Calculated properties

Cu2CaP in I-4m2 | HSE06 | energy of formation: -0.5 eV per atom